DFT results

Crystal & Symmetry & Case & Method & Remark & Result \\
\hline
NiCo3Mn4 & P4/mmm & - & HSE06 & doubtful: it includes the strain energy of another functional's geometry & formation energy -0.06 eV per atom \\
PtSe2Br2 & C2/m & - & r2SCAN+rVV10 & - & volume 24.7 Å³ per atom \\
D0c AlPt3 & - & point defect Li(Al), on 1 of 8 sublattice sites & PBEsol & - & substitution energy 1.56 eV \\
Sn4Cu2Au(10-11) surface & R-3m & 11.2 Å thick & PET-OMat-S (machine-learned potential) & - & surface energy 0.50 J/m² \\
GeSi11C2 & R3m & P substituting for C (site 1 of 2), 1 in 6 & HSE06 & - & substitution energy -2.11 eV \\
In2AlGaSe4 & P1 & - & LDA & doubtful: it includes the strain energy of another functional's geometry & energy of mixing from InAlSe2 and InGaSe2 in the P-1 structure 1.130 meV/atom \\
PtAgCu3 & I4mm & - & r2SCAN+SOC & - & density of states within about 0.4 eV of the Fermi level 0.402 states/eV per atom \\
CrHf4N3 & P6_3/mmc & - & PBEsol & - & elastic constant C13 97.78 GPa; elastic constant C33 323.4 GPa; elastic constant C44 105.1 GPa; largest spin moment on one atom 2.386 μB; Poisson's ratio (Hill average) 0.247 \\
W2Ir3Co3 & Amm2 & - & HSE06 & - & net spin moment of the cell 16.22 μB; largest spin moment on one atom 1.838 μB \\
AuPt6Cr & P4/mmm & point defect Ga(Au), on 1 of 4 sublattice sites & r2SCAN+rVV10 & - & substitution energy -1.83 eV \\
Pt3Ti5 & P6_3/mcm & point defect V(Ti)[0] (8-fold site), Ti-rich case, periodic cell with 32 atoms & PET-OMAD-S (machine-learned potential) & - & formation energy 1.68 eV \\
ZnSn2 & Fm-3m & neutral Sn vacancy, 24-atom cell, Sn-rich & vdW-DF-cx & doubtful: it includes the strain energy of another functional's geometry & formation energy 0.96 eV \\
Sr3CaFe4O12 & P4/mmm & Ru substituting for Fe, 1 in 8 & r²SCAN & - & density of states within about 0.4 eV of the Fermi level 0.156 states/eV per atom; spin polarisation near the Fermi level 9.74 %; largest spin moment on one atom 3.630 μB \\
Cr2O3 & - & (010)-oriented film, ~8 Å thick, outermost Cr replaced by Mn & MS-B86bl & - & magnetic moment 1.40 μB per atom \\
Ga2Fe6B & P-62m & - & r²SCAN & - & density of states within about 0.4 eV of the Fermi level 0.493 states/eV per atom; spin polarisation near the Fermi level -59.63 %; largest spin moment on one atom 2.728 μB \\
AgIrZrSc & F-43m & point defect V(Ag)[0], 32-atom cell, μi = μi(pure element) & HSE06 & doubtful: it includes the strain energy of another functional's geometry & formation energy 0.05 eV \\